Simulation summary

Q: What does r²SCAN with HSE06 band edges give for Au3Pt deposited on alumina (remark: a learned potential made the glass; doubtful)?
A: The hole barrier is 3.172 eV.

Task: estimate the r²SCAN+rVV10 result for trigonal germanium dioxide (10-10)/cubic iridium(111) (remark: this method missed its lab check).
Answer: electronic permittivity of the film along the normal 2.99

Q: What does r²SCAN give for Hf on N-terminated diamond(111)?
A: The interface energy is 0.80 J/m².

Q: What does r²SCAN+rVV10 with HSE06 band edges give for a film of cubic cadmium sulfide (100) on monoclinic alumina(100)?
A: The valence offset (film less substrate) is 2.20 eV and the conduction offset (film less substrate) is -2.33 eV.

Task: estimate the r²SCAN with HSE06 band edges result for silicon(001) with a triiron silicide overlayer, with segregated As (remark: this method failed its lab check).
Answer: electron barrier 0.37 eV and hole barrier 0.74 eV

Q: What does r²SCAN+rVV10 give for cubic ruthenium aluminide (110)/orthorhombic cobalt digermanide (110)?
A: The work of separation is 3.51 J/m², the shortest distance across is 2.34 Å and the contact potential is 0.20 eV.

Task: estimate the r²SCAN+rVV10 result for cubic silicon(100)/olivine-type beryllium aluminate (101).
Answer: work of separation 1.52 J/m², shortest distance across 1.72 Å and interface dipole 1.41 eV

Task: estimate the r²SCAN result for crystalline Nb3W deposited on hafnium silicate, with 7 interfacial O atoms per nm² (remark: a learned potential made the glass; this method failed its lab check).
Answer: effective work function 4.644 eV

Q: What does r²SCAN+rVV10 give for tetragonal pentamolybdenum trisilicide (101)/monoclinic Nb6C5(11-1)?
A: The work of separation is 4.69 J/m², the shortest distance across is 2.04 Å and the contact potential is 0.60 eV.

Task: estimate the r²SCAN result for Cl as an interstitial at the interface of C49-TiSi2(021) on Si(110) (1.19×10¹⁴ per cm²) (remark: another sort of site lies lower; an idealized interface; this method failed its lab check).
Answer: shift of the electron barrier (doped less clean) -0.12 eV

Q: What does r²SCAN+rVV10 give for orthorhombic phosphorus(010)/monoclinic zirconia(11-1)?
A: The work of separation is 0.38 J/m², the shortest distance across is 2.62 Å and the interface dipole is 0.06 eV.

Task: estimate the r²SCAN+rVV10 with HSE06 band edges result for a film of β-NaN3(01-12) on rhombohedral gallium oxide (01-12).
Answer: valence offset (film less substrate) 0.45 eV and conduction offset (film less substrate) 1.05 eV